DFT results

HSE06 predicts that MgZn2Te3 (space group #44) has a calculated direct band gap of 2.50 eV and a calculated E_gap with SO coupling of 2.20 eV.